Simulation summary

compound, symmetry, theory, bulk elastic modulus [GPa]
Ca2LaO2, R-3m, rVV10, 65
ScPtCd, I4mm, DFT-PBEsol, 119
BaZn2Sn3, P6/mmm, DFT-PBEsol, 47
HfVPd₂Si₄, P4/mmm, N12, 190
Pb₃Zn₂Se₂Te₃, Cm, DFT-PBEsol, 21
ZnPInS₄, Imma, DFT-PBEsol, 78
Ca₂HgNBi, P4/mmm, hybrid DFT (HSE06), 62
Sc3Pd2Cu, P4/mmm, DFT-PBEsol, 114